Crystal  Space group  Method  Formation energy from the elements [eV per atom]
BeMoN2  R3m  r²SCAN  -0.91